Calculated properties

Compound	Space group	Case	Functional	Work function [eV]
AlMgCa$_{6}$(103) slab	I4/mmm	Ca-terminated, with Ca, Ca and Al beneath	r2SCAN	2.64